[r2SCAN] MgZrN2 [R-3m], at 15 GPa: dilatation ΔV/V = -6.629 %
[MS2] B2 CoAl [Pm-3m], +3% biaxial strain in the (111) plane, other dimensions held: N(E) within ~0.2 eV of EF = 0.445 states/eV per atom, average band velocity magnitude at EF = 2.480 10⁵ m/s, strain energy = 27.78 meV/atom, mean in-plane normal stress in the tension-positive convention = 13.03 GPa
[PET-MAD-S 1.6 (machine-learned potential)] Al4GaN4As [Imm2]: bulk modulus = 161 GPa
[AM05] SnGeO4 [Cmmm], +1.5% biaxial strain in the (001) plane: strain energy = 4.310 meV/atom, mean in-plane normal stress in the tension-positive convention = 3.987 GPa
[BLYP] PtCu3 [Pm-3m], +2% uniaxial strain along [110]: lowest zone-center optical phonon frequency (negative if imaginary) = 109.1 cm-1
[PBEsol] Li2MgGeTe4 [I-4], +2% biaxial strain in the (001) plane: average volume per atom = 31.0 A^3/atom
[PBEsol] NiSbO2 [C2221], +2% uniaxial strain along [100]: average volume per atom = 13.4 A^3/atom
[BEEF-vdW] Cs2AuCl [Cmcm], -1.2% biaxial strain in the (001) plane (remark: doubtful: it relaxed to a cell whose proportions differ from the given one's by over 8%): strain energy = 0.819 meV/atom, mean in-plane normal stress in the tension-positive convention = -0.187 GPa
[HSE06] Sc3Pt2Al [Immm], -2% biaxial strain in the (001) plane: lowest zone-center optical phonon frequency (negative if imaginary) = 56.62 cm-1
[PBEsol+DMFT] MgMn2NAs [Cmcm]: largest long-lived d-shell local moment in the paramagnetic state = 0.982 μ_B, largest instantaneous d-shell magnetic moment = 2.232 μ_B, quasiparticle mass renormalisation = 2.181
[GAM] ZrTi3B4 [Pmm2]: N(E) within ~0.2 eV of EF = 0.679 states/eV per atom
[rev-vdW-DF2] CaAl2Ge2 [P-3m1], on the lattice of YAl2Ge2: lowest zone-center optical phonon frequency (negative if imaginary) = 83.34 cm-1
[PET-OMat-S+D3(BJ) (machine-learned potential)] Cs5CuSb2 [R-3m]: C44 = 2.62 GPa, Voigt-Reuss-Hill Poisson ratio ν_VRH = 0.343, isotropic aggregate VP = 2.128 km/s, speed of sound (shear waves, polycrystal) = 1.040 km/s, ΘD (elastic) = 99.09 K
[HSE06] MgYPt4 [F-43m]: average volume per atom = 17.8 A^3/atom
[r2SCAN] MoC [Cmcm], on the lattice of MoB: average nearest-neighbor distance ⟨dNN⟩ = 2.022 Å, average C-site bond length (2 nearest neighbors) = 2.113 Å
[r2SCAN] ScPt2Zn3 [Cmmm]: average volume per atom = 16.1 A^3/atom